First-principles data

Formula & Space group & Case & Method & Remark & Result & measured \\
\hline
InAlSb$_2$(11-20) surface & R3m & t$_{film}$ = 4.5 Å & DFT (PBE) & - & E$_{surf}$ 0.35 J m-2 & - \\
NbCoTe$_2$ & - & Mg$_\text{Co}$ in a sheet, 1 out of 8 & DFT (PBEsol) & doubtful & work function Φ 4.46 eV & - \\
rock-salt NbC & Fm-3m & (001) surface, 13.3 Å film & DFT (PBEsol) & - & E$_{surf}$ 1.62 J m-2 & NbC (Fm-3m): mean surface energy = 2.35 J/m² \\
Y$_2$ScInN$_4$ & P4mm & - & HSE03 & - & theoretical width of the largest electronic gap close to E$_F$ 1.212 eV; theoretical HOMO-LUMO energy gap ΔE$_{HL}$ 1.212 eV & - \\